Simulation summary

graphite(0001), one impact of a neutral 5 eV Ar atom, incident at 45° from the normal, on a line that passes 1.90 Å from C at the top and 1.47 Å from C at the top, slab at 0 K | r2SCAN molecular dynamics (remark: one trajectory, not a mean) | maximum depth d_max of Ar below the topmost host atom (negative above it): -2.01 Å | distance of closest approach between the projectile and any C atom: 2.43 Å
rearranged form of amorphous SiO2 with F, one impact of a neutral 50 eV Ar atom, incident along the normal, aimed at a point 0.1 Å from the middle of the widest gap between the top atoms, on a line that passes 1.84 Å from F 0.5 Å below the top and 1.56 Å from O 1.2 Å below the top, slab at 0 K | r2SCAN molecular dynamics (remark: one trajectory, not a mean; a learned potential made the glass) | maximum depth d_max of Ar below the topmost host atom (negative above it): 6.67 Å | distance of closest approach between the projectile and any F atom: 1.97 Å | distance of closest approach between the projectile and any O atom: 1.57 Å | distance of closest approach between the projectile and any Si atom: 1.72 Å | max. recoil energy (target O atoms): 10.28 eV | max. recoil energy (target Si atoms): 2.79 eV
clean m-HfO2(-111), one impact of a neutral 15 eV Ar atom, incident along the normal, aimed at a point 0.1 Å from the middle of the widest gap between the top atoms, on a line that passes 0.30 Å from O 2.0 Å below the top and 1.78 Å from Hf 1.5 Å below the top, slab at 0 K | r2SCAN molecular dynamics (remark: one trajectory, not a mean) | maximum depth d_max of Ar below the topmost host atom (negative above it): 0.61 Å | distance of closest approach between the projectile and any Hf atom: 2.04 Å | distance of closest approach between the projectile and any O atom: 1.86 Å | max. recoil energy (target O atoms): 1.68 eV | max. recoil energy (target Hf atoms): 1.12 eV
Si(100)-(2×1), with one Cl on each dimer atom, one impact of a neutral 35 eV Ar atom, incident along the normal, aimed at a point 0.1 Å from the highest Si atom, on a line that passes 0.75 Å from Cl 1.9 Å above the top and 0.10 Å from Si at the top, slab at 0 K | r2SCAN molecular dynamics (remark: one trajectory, not a mean) | maximum depth d_max of Ar below the topmost host atom (negative above it): -1.26 Å | distance of closest approach between the projectile and any Cl atom: 1.58 Å | distance of closest approach between the projectile and any Si atom: 2.17 Å | max. recoil energy (target Si atoms): 4.72 eV | max. recoil energy (target Cl atoms): 20.71 eV
bare Si0.5Ge0.5(100), with buckled dimers (p(2×2)), one impact of a neutral 25 eV Ar atom, incident along the normal, on a line that passes 0.80 Å from Ge at the top and 1.81 Å from Ge 1.5 Å below the top, slab at 0 K | r2SCAN molecular dynamics (remark: one trajectory, not a mean) | maximum depth d_max of Ar below the topmost host atom (negative above it): -0.10 Å | distance of closest approach between the projectile and any Ge atom: 1.58 Å | distance of closest approach between the projectile and any Si atom: 1.85 Å | max. recoil energy (target Si atoms): 3.01 eV | max. recoil energy (target Ge atoms): 12.46 eV
a-Si3N4 with F and NH (rearranged structure), one impact of a neutral 25 eV Ar atom, incident along the normal, on a line that passes 0.33 Å from H 1.0 Å below the top and 0.78 Å from N 1.8 Å below the top, slab at 0 K | r2SCAN molecular dynamics (remark: one trajectory, not a mean; a learned potential made the glass) | maximum depth d_max of Ar below the topmost host atom (negative above it): 2.57 Å | distance of closest approach between the projectile and any F atom: 2.20 Å | distance of closest approach between the projectile and any H atom: 1.45 Å | distance of closest approach between the projectile and any N atom: 1.88 Å | distance of closest approach between the projectile and any Si atom: 2.42 Å